Simulation summary

We ran DFT (r2SCAN) on Ba2Ir2Pt2B (space group #44) and found that its formation energy is -0.55 eV per atom. We ran DFT (r2SCAN) on LiNiCrO4 (space group #74) and found that its net magnetic moment is 0.14 μB per atom. When Mn2(CO3)(SeO3) (space group #11) is calculated with r2SCAN+U, the volume is 11.6 Å³ per atom. When TiRuTe (space group #216) is calculated with DFT (r2SCAN), the theoretical band gap is 1.03 eV. When CuMoF8 (space group #90) is calculated with r2SCAN+U, the density is 2.90 g/cm³. When FeF4 (space group P-1) is calculated with DFT-PBE, the theoretical band gap is 0.95 eV. When beta-TiCl3 is calculated with r2SCAN+U+rVV10, the density is 2.62 g/cm³ and the energy above competing phases is 32 meV/atom. As measured, TiCl3 (hexagonal) has a density of 2.64 g/cm³ (298 K). When Cs2AgLuBr6 (space group #225) is calculated with hybrid DFT (HSE06), the theoretical least direct gap is 4.55 eV, the density is 4.75 g/cm³ and the energy above competing phases is 3 meV/atom.